First-principles data

Formula & Symmetry & Theory & Remark & Result \\
\hline
ScTi2VO6 & R3 & HSE06 & doubtful: the run may have ended in a false, metastable or unconverged electronic or spin state & magnetic moment 0.20 μ_B/atom \\
Hf$_6$N$_6$TeS$_2$ & P$\bar{3}$1m & LDA & doubtful: it includes the strain energy of another functional's geometry & formation energy -1.93 eV/atom \\